With a fit to the RPA's screening (on r2SCAN's bands), we obtain for rubidium germanium chloride in R3c an inverse screening radius of 1.16 Å⁻¹.
Calculations on TlB$_2$F$_7$ in P3$_1$ with a fit to the RPA's screening (on r2SCAN's bands) yield an inverse screening radius of 1.35 Å⁻¹.